Simulation summary

ZnO:Mg (P6_3mc, N_Mg = 5.9×10²⁰ cm⁻³, substitutional on 1.39% of the Zn sublattice) (periodic array of neutral dopants, at the undoped r2SCAN lattice, site symmetry 3m) was studied in r2SCAN meta-GGA (remark: not checked against measurements), where its mean nearest-neighbour distance of magnesium equals 1.958 Å, its shortest bond length around Mg equals 1.956 Å, its largest first-shell Mg–neighbor separation equals 1.964 Å, its distance of Mg from the ideal lattice position equals 0.01 Å and its average bond length of the replaced host atom before doping equals 1.973 Å.
Within r2SCAN meta-GGA, InGaZnO4 (R3m) containing 1.4×10²¹ cm⁻³ of Mg_Zn defects (11.1% of Zn sites) (crystal with Ga and Zn in separate layers, periodic array of neutral dopants, at the undoped r2SCAN lattice, site symmetry m) (remark: not checked against measurements; the cell's shape limits the site symmetry) is found to have a mean nearest-neighbour distance of magnesium of 1.989 Å, a shortest bond length around Mg of 1.985 Å, a largest first-shell Mg–neighbor separation of 1.997 Å, a distance of Mg from the ideal lattice position of 0.08 Å and an average bond length of the replaced host atom before doping of 1.987 Å.
Within r2SCAN meta-GGA, Mg-doped InAs (F-43m, 5.6×10²⁰ cm⁻³, 3.12% of In sites substituted) (periodic array of neutral dopants, at the undoped r2SCAN+rVV10 lattice, site symmetry -43m) (remark: not checked against measurements) is found to have a mean nearest-neighbour distance of magnesium of 2.585 Å, a distance of Mg from the ideal lattice position of 0.00 Å and an average bond length of the replaced host atom before doping of 2.634 Å.